compound; system; method; net spin on the atom (in its Voronoi cell) [electrons]
Si; titanium interstitial defect (Ti(i)), charge +2, spin 1, about C3v symmetry, nucleus: Si with 4 Si at 2.35 to 2.36 Å, 4.51 Å from the atom with the most spin, mean of 6 alike; PBEsol on HSE06 geometries; 0.007